Computed values

Sc4AsTe3 (P6_3/mmc) by DFT-r2SCAN → density ρ 5.46 g/cm3, decomposition energy (negative if stable) 3 meV atom⁻¹, atomisation energy per atom 4.67 eV atom⁻¹, DOS at the Fermi level 0.55 per eV per atom
Co2Ni4Cu (I4/mmm) by r²SCAN, with independent particles → Im(ñ) of the film at 365 nm 3.24, film n at 365 nm 1.62